| Crystal | Symmetry | System | Functional | Remark | Result |
|---|---|---|---|---|---|
| UWB4 | Cmmm, #65 | - | DFT-PBEsol | - | mean density of states in a window of roughly ±0.4 eV centred on E_F 0.811 states/eV per atom; spin polarization ratio near the Fermi energy 7.38 %; largest atomic spin magnetic moment 0.301 μ_B |
| Ag5Al3 | R3m, #160 | cadmium atom occupying a silver lattice site (site 4 of 5), 1/20 substitution | DFT-r2SCAN | doubtful | substitution energy 0.00 eV |